| crystal | method | remark | result |
|---|---|---|---|
| scandium nitride (100)/silver molybdate (110) heterojunction | r2SCAN+rVV10 with HSE06 band edges | - | valence-band edge of ScN above that of Ag2MoO4 1.38 eV; conduction-band edge of ScN above that of Ag2MoO4 -1.19 eV |
| MgPSe3(0001)/tetragonal germanium dioxide (110) heterojunction | r2SCAN+rVV10 with HSE06 band edges | - | valence-band edge of MgPSe3 above that of GeO2 2.71 eV; conduction-band edge of MgPSe3 above that of GeO2 1.97 eV |
| lanthanum oxyorthosilicate (010)/potassium bromide (100) heterojunction | r2SCAN+rVV10 with HSE06 band edges | - | valence-band edge of La2SiO5 above that of KBr -0.04 eV; conduction-band edge of La2SiO5 above that of KBr 0.69 eV |
| Sr3Ti2O7(001)/zinc diarsenide (100) heterojunction | r2SCAN+rVV10 with HSE06 band edges | - | valence-band edge of Sr3Ti2O7 above that of ZnAs2 -2.73 eV; conduction-band edge of Sr3Ti2O7 above that of ZnAs2 -0.16 eV |
| silica(110) (I-42d)/ferroelectric orthorhombic hafnium oxide (100) heterojunction | r2SCAN+rVV10 with HSE06 band edges | - | valence-band edge of SiO2 above that of HfO2 -1.21 eV; conduction-band edge of SiO2 above that of HfO2 0.58 eV |
| potassium iodide (100)/tungsten trioxide (001) heterojunction | r2SCAN+rVV10 with HSE06 band edges | - | valence-band edge of KI above that of WO3 1.76 eV; conduction-band edge of KI above that of WO3 4.81 eV |
| SiGe(110)/SrN2O6(110) heterojunction | r2SCAN+rVV10 with HSE06 band edges | - | valence-band edge of SiGe above that of SrN2O6 4.81 eV; conduction-band edge of SiGe above that of SrN2O6 0.03 eV |
| copper aluminum diselenide (110)/AlGaAs2(100) [zincblende (110)] heterojunction | r2SCAN+rVV10 with HSE06 band edges | not checked against measurements | valence-band edge of CuAlSe2 above that of AlGaAs2 -0.55 eV; conduction-band edge of CuAlSe2 above that of AlGaAs2 0.01 eV |